{"formula": "Ca2As2O7", "sg": "P-1", "xc": "r2SCAN", "average volume per atom [Å^3/atom]": 14.5}